Q: What does r2SCAN+rVV10 give for an individual S atom on an uncovered TiC(100) substrate?
A: The dTS(ad–C), shortest, lowest-barrier hop is 1.86 Å, the height h at the TS of the most favorable hop, above the top atom of the clean surface is 1.47 Å, the Bader charge at the saddle point of the lowest-barrier hop is -0.25 e and the unsigned Hirshfeld spin moment of the adatom in the transition state for the easiest hop is 0.00 Bohr magnetons.

Q: What does r2SCAN+rVV10 give for an individual Mg atom on an uncovered TaC(100) substrate?
A: The distance to the closest C atom at the energetically most favorable site is 2.18 Å, the had at the global-minimum site (zero at the clean surface's outermost atom) is 2.15 Å, the Bader charge in the most favourable adsorption site is 0.77 e and the abs(ms) of the adatom from Hirshfeld partitioning, lowest-energy adsorption site is 0.00 Bohr magnetons.

Task: estimate the r2SCAN+rVV10 result for one Ag adatom on graphene stretched biaxially by 1.5%.
Answer: distance to the closest C atom at the energetically most favorable site 2.65 Å, had at the global-minimum site (zero at the clean surface's outermost atom) 2.68 Å, Bader charge in the most favourable adsorption site 0.03 e and abs(ms) of the adatom from Hirshfeld partitioning, lowest-energy adsorption site 0.84 Bohr magnetons